formula; space group; case; method; surface energy [J m⁻²]
Sr2LuNbO6; P21/c; (112) surface; DFT (r2SCAN); 1.2
NaHg2GaSe4; I-4; (102) surface; DFT (r2SCAN); 0.2
orthorhombic W₂ReFeB₃; Cmcm, No. 63; (114) slab; DFT (r2SCAN); 2.8
tetragonal MnNi₂Pt₃; P4/mmm, No. 123; (101) slab; DFT (r2SCAN); 2.3